Calculated properties

scalar-relativistic PBE0 predicts that an isolated neutral Zn–Rh atom pair (lowest electronic state found, head-on collision, by centre-of-mass energy) (remark: not checked against measurements) has an apsis of the collision at 1000 eV of 0.612 angstrom and an apsis of the collision at 3000 eV of 0.4417 angstrom.

rev-vdW-DF2 predicts that the reaction Ti(N(CH3)2)2Cl2* + AlH(CH3)2* → Ti(N(CH3)2)2Cl* + AlH(CH3)2Cl* on Al-terminated Al3Ti(110) (remark: this method missed its lab check; the program warned about an electronic state) has an activation energy Ea (reference: reactants adsorbed separately) of 0.60 eV.

PBEsol predicts that Bi3 cluster on H-terminated Si(111) (one H per top Si atom) (unreacted with the surface) (remark: the same calculation in r2SCAN+rVV10 missed its lab check) has an energy of the heaped or upright form less the flat-lying form of 0.04 eV.

r2SCAN predicts that an O atom (bonded to 1 In, 1 Ga and 2 Zn; 2.53 Å from the defect) at an O vacancy (charge 0; the missing O was bonded to 1 In and 2 Ga; nearest metals Ga at 1.5 Å, Ga at 1.6 Å, In at 2.7 Å, Zn at 3.3 Å and In at 3.5 Å) in amorphous In-Ga-Zn oxide (In:Ga:Zn = 1:3:2) (remark: not checked against measurements; a learned potential made the glass; with the core hole its sign may differ) has an O 1s BE shift (initial state only) vs. mean O BE of the defect-free film of 0.49 eV and an initial-state O 1s core-level shift (CLS) from the same atom's binding energy in the pristine structure of -0.07 eV.

optB88-vdW//rev-vdW-DF2 predicts that CH₃NCH₂ adsorbed on Si-terminated C54 TiSi₂(111) with 8.8 × 10¹⁴ atoms/cm² of predeposited Si (1.36 nm² cell) (remark: the same calculation in rev-vdW-DF2 missed its lab check on clean surfaces) has a chemisorption or physisorption energy (negative if bound) of -1.40 eV and an adsorption energy difference from the bare surface (positive if weaker) of 0.33 eV.

scalar-relativistic r2SCAN predicts that an isolated neutral Sc–Mn atom pair (lowest electronic state found) has a HOMO energy at 0.2 Å of -3.62 eV, a HOMO energy at 0.25 Å of -3.18 eV, a HOMO energy at 0.3 Å of -4.26 eV, a HOMO energy at 0.35 Å of -4.03 eV, a HOMO energy at 0.4 Å of -3.76 eV and a HOMO energy at 0.45 Å of -3.52 eV.

RPBE//rev-vdW-DF2 gives the reaction H2* → 2 H* on Si-terminated CoSi2(111) precovered with 16.1 Si per nm² (1.12 nm² cell) (remark: not checked against measurements) a reaction energy at infinite separation of the adsorbed species of -0.63 eV.

r2SCAN-D4//ωB97X-D3(BJ) predicts that the reaction BF₂I(g) + e⁻ → BFI⁻(g) + F(g) (remark: not checked against measurements) has a 0 K thermochemical threshold energy of 5.23 eV.

rev-vdW-DF2 on r2SCAN+rVV10 geometries predicts that Au (single atom) / free-standing 1L h-BN with one V_N (remark: not checked against measurements) has an energy barrier for penetration through the sheet from above, measured from the landing site of 3.62 eV and a penetration barrier from below, relative to the landing site of 3.62 eV.

r2SCAN predicts that interstitial hydrogen near the interface between amorphous HfO₂ and the underlying amorphous InGaZnO₄ (3.7 Å into the amorphous HfO2 from interface 2, bonded to 1 O at charge +1, bonded to 2 Hf at charge -1) (remark: one site in one model; one charge is only metastable; its depth differs with its charge; the same calculation in HSE06 missed its lab check) has a (+1/-1) charge transition level above the VBM of amorphous InGaZnO₄ of 2.90 eV.

PBE0-D3(BJ)//ωB97X-D3(BJ) predicts that the gas-phase ion-pair formation e⁻ + CuCp(NMe3) → Cu(NMe3)⁺ + Cp⁻ + e⁻ (remark: not checked against measurements) has a 0 K thermochemical threshold energy of 7.00 eV.

HSE06 on r2SCAN geometries gives an O atom (bonded to 1 In, 2 Ga and 1 Zn at 1.88 to 2.28 Å) in amorphous InGaZnO₄ cooled from the melt at 270 K/ps (defect-free, quenched sample 4) (remark: such values missed their lab check; a learned potential made the glass) a ¹⁷O NMR quadrupolar coupling parameter C_Q of 5.03 MHz.

ωB97M(2)//PBE0-D3(BJ) predicts that the gas-phase reaction ReF → Re + F (remark: a ground state's spin is unsure) has a bond dissociation enthalpy (BDE) at 298 K of 407.9 kJ/mol.

optB88-vdW//rev-vdW-DF2 predicts that the reaction IrH(CO)3* → IrH(CO)2* + CO* on Ir(111) (remark: this method puts whole depositions too far uphill) has a reaction energy at infinite separation of the adsorbed species of -0.51 eV.

r2SCAN+rVV10 gives the band of the antisymmetric Hf-O stretch of O bonded to three Hf (mixed with the bend of OH bonded to two Hf; skeletal bend at Hf bonded to seven O; one mode per cell) at the reacting site after the step O-HfCl3* + H2O → O-HfCl2(OH)* + HCl (earlier: HfCl4 binds at O-H and loses Cl as HCl) on hydroxylated monoclinic HfO₂(1̄11) with terminal and bridging OH densities of 2.3 and 2.3 nm⁻² respectively (1.3 nm² cell) (remark: such values missed their lab check in r2SCAN+rVV10; the product may have lower forms) a wave number (harmonic) of 711 cm^-1.

HSE06 on r2SCAN geometries predicts that an O atom (bonded to 2 In and 2 Zn; 3.45 Å from the defect) at interstitial H (charge -1; as a hydroxyl; nearest metals Zn at 2.2 Å, In at 2.4 Å, Zn at 2.5 Å, In at 2.6 Å and Zn at 2.6 Å) in indium zinc oxide (amorphous, 1 In per 3 Zn) (remark: such values missed their lab check; a learned potential made the glass; it may ionize in a larger cell; metals trap two of the electrons, and in HSE06 such forms are almost never as stable as charge +1; includes a lasting rearrangement of the glass; the sign means little, as η is near 1) has a ¹⁷O NMR quadrupolar coupling parameter C_Q of -3.14 MHz.

ωB97M-V//r2SCAN+rVV10 predicts that the reaction Hf* + F* + SiH4(g) → HfH* + SiH3F(g) at a top Hf atom (originally bonded to 6 F) on HfF₄(100) (1.52 nm² cell) (remark: not checked against measurements) has a ΔE of ligand uptake of 1.18 eV.

rev-vdW-DF2 gives the surface reaction N(CH₃)₂(ads) + O(ads) → CH₃NCH₂(ads) + OH(ads) on Ru(0001) (remark: not checked against measurements) a reaction energy at infinite separation of the adsorbed species of 0.36 eV.

ωB97M-V//ωB97X-D3(BJ) gives the product complex for the gas-phase silylation reaction Ir(CH₂CHCH₂)(CO)₃ + Si₂H₆ → Ir(SiH₃)(CO)₃ + SiH₃CH₂CHCH₂ (singlet) (remark: not checked against measurements) an enthalpy minus the summed enthalpies of the isolated reactants, all at 298 K of -113.4 kJ/mol.

r2SCAN predicts that an O atom (bonded to 3 Ga; 3.67 Å from the defect) at an O vacancy holding one H (charge -1; as H on metal; the missing O was bonded to 3 Ga; nearest metals Ga at 1.6 Å, Ga at 1.6 Å, Ga at 2.1 Å, Ga at 3.3 Å and Ga at 3.4 Å) in Ga₂O₃ in the amorphous state (remark: not checked against measurements; a learned potential made the glass; metals trap two of the electrons, and in HSE06 such forms are almost never as stable as charge +1; without the cell's charged background, about 0.2 eV higher per unit of positive charge; with the core hole its sign may differ) has an O 1s BE shift (initial state only) vs. mean O BE of the defect-free film of -0.41 eV and an initial-state O 1s core-level shift (CLS) from the same atom's binding energy in the pristine structure of 0.00 eV.

HSE06-D3(BJ)//r2SCAN+rVV10 predicts that the reaction O-H* + Ru(tmm)(CO)3 → O-Ru(CO)3(tmm·H)* (Ru(tmm)(CO)3 = tricarbonyl(trimethylenemethane)ruthenium) at a full inhibitor layer of 1,2,4-triazole (bound by triazole + OH* → C2H2N3* + H2O; 3.4 per nm²), less one molecule per cell, on amorphous SiO₂ surface with an OH density of 4.1 nm⁻² (1.45 nm² cell) (remark: not checked against measurements; one patch of a glass that a learned potential made; the slab has a lower form) has an ETS relative to the separated reactants of 0.97 eV, an activation energy from the adsorbed state of 1.67 eV, a shift of the transition-state energy by the inhibitor, inhibited less uninhibited surface, each at its best site of 0.85 eV and a ΔE, separated reactants → adsorbed products of -0.25 eV.

PBEsol ΔSCF on r2SCAN geometries gives the B_{Ge}–Si_{Ge} center in diamond-cubic Ge in Fd3̄m, cubic (at the measured lattice, charge -1, atom: B with 1 Si at 2.08 Å and 3 Ge at 2.15 to 2.16 Å, part of the defect) (remark: such values missed their lab check, which had only other elements; one k-point can split like atoms by about 0.3 eV) a ΔEB(B 1s) relative to B_Ge (q = -1) of -0.09 eV.

ωB97M-V//ωB97X-D3(BJ) predicts that the gas-phase electron-impact dissociative ionization e + CH₂ClCH₂Cl → CH₂Cl⁺ + CH₂Cl + 2e (parent molecule: 1,2-dichloroethane) has a 0 K thermochemical threshold energy of 12.34 eV.

scalar-relativistic r2SCAN gives an isolated neutral Mn–Rh atom pair (lowest electronic state found, relative to the separate atoms) (remark: not checked against measurements) an interaction potential at an internuclear distance of 2 Å of -1.880 eV.

r2SCAN-D4//ωB97X-D3(BJ) predicts that the formation of the CF₂CFCF₂⁺/F⁻ ion pair in electron collisions with free C₃F₆ molecules (parent molecule: hexafluoropropene) (remark: not checked against measurements) has a 0 K thermochemical threshold energy of 9.30 eV.

r2SCAN gives an O atom (bonded to 4 In; 3.29 Å from the defect) at an O vacancy holding one H (charge +1; as H on metal; the missing O was bonded to 1 In and 2 Zn; nearest metals In at 1.8 Å, Zn at 2.1 Å, Zn at 2.7 Å, In at 3.6 Å and In at 3.6 Å) in indium zinc oxide (amorphous, 5 In per 1 Zn) (remark: not checked against measurements; a learned potential made the glass; without the cell's charged background, about 0.2 eV higher per unit of positive charge; with the core hole its sign may differ) an O 1s BE shift (initial state only) vs. mean O BE of the defect-free film of 0.34 eV and an initial-state O 1s core-level shift (CLS) from the same atom's binding energy in the pristine structure of -0.03 eV.

HSE06 gives tetragonal CsRu₂As₂ in I4/mmm, tetragonal (r2SCAN structure) a mean Fermi velocity vF of 4.74 ×10⁵ m/s.

scalar-relativistic PBE0 predicts that an isolated neutral Sc–Cs atom pair (lowest electronic state found, relative to the separate atoms) (remark: not checked against measurements) has an interaction potential at an internuclear distance of 0.6 Å of 1073.3 eV, an interaction potential at an internuclear distance of 0.7 Å of 641.3 eV, an interaction potential at an internuclear distance of 0.8 Å of 411.9 eV, an interaction potential at an internuclear distance of 0.9 Å of 277.5 eV, an interaction potential at an internuclear distance of 1 Å of 190.3 eV and an interaction potential at an internuclear distance of 1.1 Å of 129.2 eV.

transition-state theory on r2SCAN+rVV10 gives the reaction [C6H4N3]* + HfCp(NMe2)3 → NMe2* + [C6H4N3]Hf(C5H5)(NMe2)2 (HfCp(NMe2)3 = (cyclopentadienyl)tris(dimethylamido)hafnium) at a full inhibitor layer of benzotriazole (bound by benzotriazole + NH2* → C6H4N3* + NH3; 3.4 per nm²), less one molecule per cell, on a-Si₃N₄ surface bearing 4.3 NH₂ groups and 4.3 NH groups per nm² (1.16 nm² cell, gas at 10 Pa) (remark: not checked against measurements; its edge-sharing tetrahedra may be unusually reactive; one patch of a glass that a learned potential made; the slab has a lower form; with estimated vibrations) a log₁₀ of the net reaction rate per surface site (s⁻¹) at 150 °C, side reactions ignored of -24.9, a log₁₀ of the net reaction rate per surface site (s⁻¹) at 250 °C, side reactions ignored of -21.4 and a log₁₀ of the net reaction rate per surface site (s⁻¹) at 350 °C, side reactions ignored of -19.0.

PBEsol on r2SCAN+rVV10 geometries gives a freestanding ZrO₂ membrane with (1̄11) faces and 6 cation layers, derived from the monoclinic P21/c polymorph (bare, doped with 2 N for O and 1 O vacancy per 44 Å² cell, dopants in the middle layers) (remark: not checked against measurements) a dopant solution energy referenced to NH₃ (taken up) and H₂O (released) of 2.896 eV per N and a magnitude of the doping-induced change in the vacuum-level step of 0.21 eV.

HSE06 ΔSCF on HSE06+D3(BJ) geometries gives an O atom (bonded to 2 Hf at 1.99 to 2.02 Å with an angle of 153°; 1.7 Å from the defect's centre; 2.4 Å into the amorphous HfO2 from the interface) at an O vacancy (charge +2; 2.1 Å into the amorphous HfO2 from the interface) in a stack of amorphous HfO₂ on single-layer MoS₂ (remark: atoms' shifts narrowly missed their lab check; one small model of the interface; not converged with the cell's size) an O 1s chemical shift relative to the same atom in the absence of the defect of 0.28 eV.

HSE06 gives Mo_{In} in c-In₂O₃ (in its lowest form at each charge) (remark: not checked against measurements) a relaxation volume of the defect with charge +1, electron chemical potential at the VBM of -4.2 Å³ and a relaxation volume in charge state +1 with the Fermi level at the conduction band minimum of 1.8 Å³.